Computed values

Q: What does r²SCAN+rVV10 give for Gd on Zn's site in ZnTe (F-43m)?
A: The QTAIM charge of the Gd atom with the defect in the +1 charge state is 1.71 e and the QTAIM charge of the Gd atom with the defect in the -1 charge state is 1.59 e.